HfOS (P2_13, cubic) / revPBE / directional harmonic mean hole mass ⟨1/m_h*⟩⁻¹ 0.607 m₀
cubic SrSnO3, +2% uniaxial deformation along [111], cell otherwise fixed / LDA (remark: doubtful) / directional harmonic mean hole mass ⟨1/m_h*⟩⁻¹ 1.041 m₀
Y2WO6 (Aea2), on the lattice of Bi2WO6 / PBEsol (remark: doubtful) / directional harmonic mean hole mass ⟨1/m_h*⟩⁻¹ 1.791 m₀
CaNb2O6 (P42/mnm), -2.4% biaxial strain in the (001) plane / PBEsol / directional harmonic mean hole mass ⟨1/m_h*⟩⁻¹ 2.192 m₀ / E_strained − E_unstrained 15.06 meV atom⁻¹ / ⟨σ_∥⟩ (tension positive) -7.864 GPa
Ga4Al4As7Sb (Pm, monoclinic), -3% axial strain in the [001] direction / PBEsol / directional harmonic mean hole mass ⟨1/m_h*⟩⁻¹ 0.145 m₀ / E_strained − E_unstrained 8.079 meV atom⁻¹ / stress along the uniaxial loading direction (positive for tension) -3.598 GPa
BiIn2GaSe6 (R3, rhombohedral), +3.6% shear deformation between [11-20] and [0001] / PBE (remark: doubtful) / directional harmonic mean hole mass ⟨1/m_h*⟩⁻¹ 0.572 m₀
Ga5PAs4 (I-4, tetragonal) / PBE / directional harmonic mean hole mass ⟨1/m_h*⟩⁻¹ 0.136 m₀
Sr2ZrPbO6 (Fm-3m, cubic) / PBE / directional harmonic mean hole mass ⟨1/m_h*⟩⁻¹ 1.086 m₀
Na2SiO3 (Cmc21), -2.4% biaxial strain in the (010) plane / revPBE (remark: doubtful) / directional harmonic mean hole mass ⟨1/m_h*⟩⁻¹ 3.267 m₀
GaB3P4 (P-43m, cubic) / PBE+SOC / directional harmonic mean hole mass ⟨1/m_h*⟩⁻¹ 0.255 m₀
Na2Nb2O3Se3 (R3, rhombohedral) / PBE / directional harmonic mean hole mass ⟨1/m_h*⟩⁻¹ 0.634 m₀
Li3NbTe3S (R3m, rhombohedral) / PBE / directional harmonic mean hole mass ⟨1/m_h*⟩⁻¹ 1.039 m₀
rock-salt MgSe (Fm-3m) / PBEsol / directional harmonic mean hole mass ⟨1/m_h*⟩⁻¹ 0.342 m₀
Sc3GaAlN5 (I4mm, tetragonal), (001) in-plane biaxial strain of +1.5% / WC (remark: doubtful: the gap is so narrow that the bands may be inverted) / directional harmonic mean hole mass ⟨1/m_h*⟩⁻¹ 0.312 m₀
W2CrMoO12 (Imm2, orthorhombic) / PBEsol (remark: doubtful) / directional harmonic mean hole mass ⟨1/m_h*⟩⁻¹ 0.683 m₀
GaKO2 (P6_3/mmc, hexagonal) / PBEsol / directional harmonic mean hole mass ⟨1/m_h*⟩⁻¹ 1.771 m₀
SnSi9 (I-4), on the lattice of GeSi9 / PBEsol / directional harmonic mean hole mass ⟨1/m_h*⟩⁻¹ 0.217 m₀
TiSiC2 (Cm, monoclinic), (001) in-plane biaxial strain of -0.8% / r²SCAN / directional harmonic mean hole mass ⟨1/m_h*⟩⁻¹ 0.873 m₀
ScGaAlN3 (I4mm, tetragonal), (001) in-plane biaxial strain of -2% / LDA / directional harmonic mean hole mass ⟨1/m_h*⟩⁻¹ 0.269 m₀ / E_strained − E_unstrained 9.951 meV atom⁻¹ / ⟨σ_∥⟩ (tension positive) -8.720 GPa
Ca2H3PO6 (P-62m, hexagonal) / r²SCAN (remark: doubtful) / directional harmonic mean hole mass ⟨1/m_h*⟩⁻¹ 1.736 m₀
Sc2Ge2Te5 (P-3m1, trigonal) / LDA / directional harmonic mean hole mass ⟨1/m_h*⟩⁻¹ 0.639 m₀
GaAl3AsSb3 (Cm, monoclinic) / GLLB-SC / directional harmonic mean hole mass ⟨1/m_h*⟩⁻¹ 0.182 m₀
GaAl2As3 (P3m1, trigonal), -1.6% axial strain in the [1-100] direction / PBEsol / directional harmonic mean hole mass ⟨1/m_h*⟩⁻¹ 0.168 m₀ / E_strained − E_unstrained 2.024 meV atom⁻¹ / stress along the uniaxial loading direction (positive for tension) -1.723 GPa
Cs2CdSe2O6 (R-3m) / LDA (remark: doubtful) / directional harmonic mean hole mass ⟨1/m_h*⟩⁻¹ 1.794 m₀
ScGaN2 (P3m1, trigonal) / PBEsol / directional harmonic mean hole mass ⟨1/m_h*⟩⁻¹ 0.696 m₀
SrLaGaO4 (I4mm, tetragonal) / LDA / directional harmonic mean hole mass ⟨1/m_h*⟩⁻¹ 2.169 m₀
Au3PS4 (Pmn21) / PBEsol / directional harmonic mean hole mass ⟨1/m_h*⟩⁻¹ 0.650 m₀
cubic KCdF3 (Pm-3m), at 6 GPa / LDA (remark: doubtful) / directional harmonic mean hole mass ⟨1/m_h*⟩⁻¹ 0.878 m₀
Tl3AsS3 (R3m, rhombohedral) / GLLB-SC / directional harmonic mean hole mass ⟨1/m_h*⟩⁻¹ 0.466 m₀
wurtzite GaP (P63mc) / LDA / directional harmonic mean hole mass ⟨1/m_h*⟩⁻¹ 0.251 m₀ / polycrystalline shear modulus in the Voigt-Reuss-Hill approximation 52.23 GPa / VRH-averaged elastic modulus E 131.8 GPa / elastic constant C11 168.7 GPa / elastic constant C12 61.33 GPa; vs measured: GaP (F-43m): hole mass = 0.5 m_e (298 K), shear modulus = 56.5 GPa, Young's modulus = 140 GPa
In5Al2N7 (C2, monoclinic) / PBEsol / directional harmonic mean hole mass ⟨1/m_h*⟩⁻¹ 0.219 m₀
Cs3Cl2Br (Immm, orthorhombic), -1.2% axial strain in the [100] direction / r²SCAN (remark: doubtful) / directional harmonic mean hole mass ⟨1/m_h*⟩⁻¹ 1.647 m₀